hexagonal Os (space group No. 194), vacancy-mediated migration of Re, on Os's site, paired with a vacancy of Os
functional: optB86b-vdW on r2SCAN geometries
remark: not checked against measurements
migration barrier (within the (001) plane): 3.11 eV
upper bound on the migration barrier (in all three dimensions): 3.23 eV
top of the highest hop in which the guest moves (above the lowest guest-vacancy pair): 3.01 eV
solute-vacancy binding energy (positive if they attract): -0.03 eV

hexagonal B2Nb (space group No. 191), vacancy-mediated migration of Ta, on Nb's site, paired with a vacancy of Nb
functional: PBEsol on r2SCAN geometries
remark: not checked against measurements; activation energies built on it missed their lab check
migration barrier (within the (001) plane): 6.54 eV
upper bound on the migration barrier (in all three dimensions): 8.79 eV
top of the highest hop in which the guest moves (above the lowest guest-vacancy pair): 6.54 eV

diffusion of the pair of substitutional Cu and a vacancy on Al sites along the Σ3 (112)[1-10] symmetric tilt grain boundary in L12 Al3Sc
functional: RPBE
remark: not checked against measurements
migration barrier (along [1-10]): 0.91 eV
migration barrier (along [11-1]): 1.09 eV
migration barrier in the easiest direction minus the bulk's: -0.09 eV
migration barrier in the easiest direction minus the bulk's, plus the segregation energy: -0.32 eV

orthorhombic RhSi (space group No. 62), vacancy-mediated migration of Co, on Rh's site, paired with a vacancy of Rh, axes b < a < c
functional: optB86b-vdW on r2SCAN geometries
remark: not checked against measurements; an upper bound; activation energies built on it missed their lab check
migration barrier (along [010]): 2.84 eV
upper bound on the migration barrier (within the (001) plane): 2.84 eV
upper bound on the migration barrier (in all three dimensions): 2.98 eV
top of the highest hop in which the guest moves (above the lowest guest-vacancy pair): 2.89 eV

Ta2C (space group P-3m1), Sn migration by the interstitial mechanism
functional: PBEsol on r2SCAN geometries
remark: not checked against measurements
migration barrier (within the (001) plane): 3.15 eV
upper bound on the migration barrier (in all three dimensions): 4.18 eV
solution energy at the highest saddle (against bulk Sn): 11.41 eV

quartz-type GeO2, Br hopping between interstitial positions, path: the lowest for long-range travel along one line, charge +1
functional: r2SCAN
remark: not checked against measurements
migration barrier: 0.98 eV
migration volume (positive if pressure raises the barrier): 7.9 Å³
slope of the migration barrier with tensile biaxial strain in the (001) plane: -38 meV/%
slope of the migration barrier with tensile strain under uniaxial stress along [100] (minimum over orientations): -56 meV/%
slope of the migration barrier with tensile strain under uniaxial stress along [100] (maximum over orientations): 18 meV/%

hexagonal NbSi2 (space group No. 180), vacancy-mediated migration of Mg, on Si's site, paired with a vacancy of Si
functional: optB86b-vdW on r2SCAN geometries
remark: not checked against measurements; activation energies built on it missed their lab check
migration barrier (along [001]): 0.87 eV
upper bound on the migration barrier (in all three dimensions): 1.29 eV
top of the highest hop in which the guest moves (above the lowest guest-vacancy pair): 0.38 eV

hexagonal Re (space group No. 194), vacancy-mediated migration of Mn, on Re's site, paired with a vacancy of Re
functional: RPBE on r2SCAN geometries
remark: not checked against measurements
migration barrier (in all three dimensions): 1.52 eV
top of the highest hop in which the guest moves (above the lowest guest-vacancy pair): 1.18 eV
solute-vacancy binding energy (positive if they attract): 0.08 eV